With PBEsol+DMFT at 600 K, we obtain for CrCl2 (P4/mbm) (double counting: following, kelvin: 600) a minimum of the magnetic-ion character at the VBM and at the CBM (DMFT, 0 if gapless or if the gap is set by a wide band) of 66 % and a site-averaged persistent magnetic moment μ_Cr in DMFT of 4.0 Bohr magnetons.

Calculations on NaNiSe (P4/nmm) (double counting: fixed, kelvin: 600) with PBEsol+DMFT at 600 K with a fixed double counting yield a minimum of the magnetic-ion character at the VBM and at the CBM (DMFT, 0 if gapless or if the gap is set by a wide band) of 67 %.

Calculations on Pd2CoSe4 (#12) (double counting: fixed, kelvin: 600) with PBEsol+DMFT at 600 K with a fixed double counting yield a minimum of the magnetic-ion character at the VBM and at the CBM (DMFT, 0 if gapless or if the gap is set by a wide band) of 0.0 %.

Calculations on BeMn2 (#140) (double counting: fixed, kelvin: 600) with PBEsol+DMFT at 600 K with a fixed double counting yield a minimum of the magnetic-ion character at the VBM and at the CBM (DMFT, 0 if gapless or if the gap is set by a wide band) of 0.0 %.

With PBEsol+DMFT at 600 K, we obtain for Mn2As2O5 (C2) (double counting: following, kelvin: 600) a minimum of the magnetic-ion character at the VBM and at the CBM (DMFT, 0 if gapless or if the gap is set by a wide band) of 8 % and a site-averaged persistent magnetic moment μ_Mn in DMFT of 4.8 Bohr magnetons.

With PBEsol+DMFT at 600 K with a fixed double counting, we obtain for Ti4AlCO2 (P63/mmc) a minimum of the magnetic-ion character at the VBM and at the CBM (DMFT, 0 if gapless or if the gap is set by a wide band) of 0.0 %.

With PBEsol+DMFT at 600 K, we obtain for MoAgO2F4 (#2) (double counting: following, kelvin: 600) a minimum of the magnetic-ion character at the VBM and at the CBM (DMFT, 0 if gapless or if the gap is set by a wide band) of 37 %.

With PBEsol+DMFT at 600 K with a fixed double counting, we obtain for CoMnCaSi2 (#129) (double counting: fixed, kelvin: 600) a minimum of the magnetic-ion character at the VBM and at the CBM (DMFT, 0 if gapless or if the gap is set by a wide band) of 0.0 %.

With PBEsol+DMFT at 600 K, we obtain for ZnCu2O4 (#227) (double counting: following, kelvin: 600) a minimum of the magnetic-ion character at the VBM and at the CBM (DMFT, 0 if gapless or if the gap is set by a wide band) of 36 %.

Calculations on MoFeY2O7 (#74) (u: 6.8, double counting: following, kelvin: 600) with PBEsol+DMFT at 600 K with U = 6.8 eV yield a minimum of the magnetic-ion character at the VBM and at the CBM (DMFT, 0 if gapless or if the gap is set by a wide band) of 0.0 %.

Calculations on CoFeSi (#62) (double counting: fixed, kelvin: 600) with PBEsol+DMFT at 600 K with a fixed double counting yield a minimum of the magnetic-ion character at the VBM and at the CBM (DMFT, 0 if gapless or if the gap is set by a wide band) of 0.0 %.

Calculations on In3Ni2Co (#65) (double counting: fixed, kelvin: 600) with PBEsol+DMFT at 600 K with a fixed double counting yield a minimum of the magnetic-ion character at the VBM and at the CBM (DMFT, 0 if gapless or if the gap is set by a wide band) of 0.0 %.

With PBEsol+DMFT at 600 K with J = 0.3 eV, we obtain for CoNbBr6 (P1) (j: 0.3, double counting: following, kelvin: 600) a minimum of the magnetic-ion character at the VBM and at the CBM (DMFT, 0 if gapless or if the gap is set by a wide band) of 6 %.

With PBEsol+DMFT at 600 K with a fixed double counting, we obtain for Co5Pt (P-62m) (double counting: fixed, kelvin: 600) a minimum of the magnetic-ion character at the VBM and at the CBM (DMFT, 0 if gapless or if the gap is set by a wide band) of 0.0 % and a site-averaged persistent magnetic moment μ_Co in DMFT of 0.8 Bohr magnetons.

Calculations on Ga5CoY (#123) (double counting: fixed, kelvin: 600) with PBEsol+DMFT at 600 K with a fixed double counting yield a minimum of the magnetic-ion character at the VBM and at the CBM (DMFT, 0 if gapless or if the gap is set by a wide band) of 0.0 %.

Calculations on YCu5O8Cl (Immm) (double counting: following, kelvin: 600) with PBEsol+DMFT at 600 K yield a minimum of the magnetic-ion character at the VBM and at the CBM (DMFT, 0 if gapless or if the gap is set by a wide band) of 0.0 %.

Calculations on orthorhombic LaTiO3 (Pnma) (double counting: following, kelvin: 600) with PBEsol+DMFT at 600 K yield a minimum of the magnetic-ion character at the VBM and at the CBM (DMFT, 0 if gapless or if the gap is set by a wide band) of 84 %.

With PBEsol+DMFT at 600 K with a fixed double counting, we obtain for Heusler InMnNi2 (double counting: fixed, kelvin: 600) a minimum of the magnetic-ion character at the VBM and at the CBM (DMFT, 0 if gapless or if the gap is set by a wide band) of 0.0 %.

Calculations on V2AcCaO6 (#44) (double counting: fixed, kelvin: 600) with PBEsol+DMFT at 600 K with a fixed double counting yield a minimum of the magnetic-ion character at the VBM and at the CBM (DMFT, 0 if gapless or if the gap is set by a wide band) of 0.0 %.

Calculations on alpha-Sr2CrO4 (I4/mmm) (double counting: following, kelvin: 600) with PBEsol+DMFT at 600 K yield a minimum of the magnetic-ion character at the VBM and at the CBM (DMFT, 0 if gapless or if the gap is set by a wide band) of 0.0 %.

With PBEsol+DMFT at 600 K with a fixed double counting, we obtain for full-Heusler HfCo2Si (double counting: fixed, kelvin: 600) a minimum of the magnetic-ion character at the VBM and at the CBM (DMFT, 0 if gapless or if the gap is set by a wide band) of 0.0 %.

Calculations on V3FeO6 (#146) (double counting: fixed, kelvin: 600) with PBEsol+DMFT at 600 K with a fixed double counting yield a minimum of the magnetic-ion character at the VBM and at the CBM (DMFT, 0 if gapless or if the gap is set by a wide band) of 0.0 %.

Calculations on Ti2OTe2 (#139) (double counting: fixed, kelvin: 600) with PBEsol+DMFT at 600 K with a fixed double counting yield a minimum of the magnetic-ion character at the VBM and at the CBM (DMFT, 0 if gapless or if the gap is set by a wide band) of 0.0 %.

With PBEsol+DMFT at 600 K with a fixed double counting, we obtain for Fe7Ge (Im-3m) (double counting: fixed, kelvin: 600) a minimum of the magnetic-ion character at the VBM and at the CBM (DMFT, 0 if gapless or if the gap is set by a wide band) of 0.0 %.

With PBEsol+DMFT at 600 K, we obtain for PdLi2F4 (#139) (double counting: following, kelvin: 600) a minimum of the magnetic-ion character at the VBM and at the CBM (DMFT, 0 if gapless or if the gap is set by a wide band) of 73 %.

Calculations on VSr3HO4 (#47) (u: 5.8, double counting: following, kelvin: 600) with PBEsol+DMFT at 600 K with U = 5.8 eV yield a minimum of the magnetic-ion character at the VBM and at the CBM (DMFT, 0 if gapless or if the gap is set by a wide band) of 0.0 %.

Calculations on Ni2Cu3SbO6 (#12) (double counting: following, kelvin: 600) with PBEsol+DMFT at 600 K yield a minimum of the magnetic-ion character at the VBM and at the CBM (DMFT, 0 if gapless or if the gap is set by a wide band) of 0.0 %.

Calculations on K2NiSe2 (Ibam) (u: 12.0, double counting: following, kelvin: 600) with PBEsol+DMFT at 600 K with U = 12 eV yield a minimum of the magnetic-ion character at the VBM and at the CBM (DMFT, 0 if gapless or if the gap is set by a wide band) of 0.0 %.

Calculations on SnNi9 (#123) (u: 7.8, double counting: fixed, kelvin: 600) with PBEsol+DMFT at 600 K with U = 7.8 eV and a fixed double counting yield a minimum of the magnetic-ion character at the VBM and at the CBM (DMFT, 0 if gapless or if the gap is set by a wide band) of 0.0 %.

Calculations on CoLi2SiO4 (#121) (double counting: following, kelvin: 600) with PBEsol+DMFT at 600 K yield a minimum of the magnetic-ion character at the VBM and at the CBM (DMFT, 0 if gapless or if the gap is set by a wide band) of 86 % and a site-averaged persistent magnetic moment μ_Co in DMFT of 2.9 Bohr magnetons.

Calculations on CoCaO2 (#227) (double counting: following, kelvin: 600) with PBEsol+DMFT at 600 K yield a minimum of the magnetic-ion character at the VBM and at the CBM (DMFT, 0 if gapless or if the gap is set by a wide band) of 81 %.

With PBEsol+DMFT at 600 K with a fixed double counting, we obtain for TiCsTe2 (#12) (double counting: fixed, kelvin: 600) a minimum of the magnetic-ion character at the VBM and at the CBM (DMFT, 0 if gapless or if the gap is set by a wide band) of 0.0 %.